DFT results

crystal, system, theory, quadrupole coupling eQVzz/h of ⁷⁵As [MHz], net spin on the atom (in its Voronoi cell) [electrons]
zinc-blende AsGa, "pair made of a B atom occupying a Ga lattice site and H at an interstitial site (B_Ga–Hᵢ), charge 0, spin 1/2, about C3v symmetry, nucleus: As with 4 Ga at 2.44 to 2.46 Å, 3.74 Å from the atom with the most spin, mean of 3 alike", DD-PBE0 on HSE06 geometries, -3.38, 0.029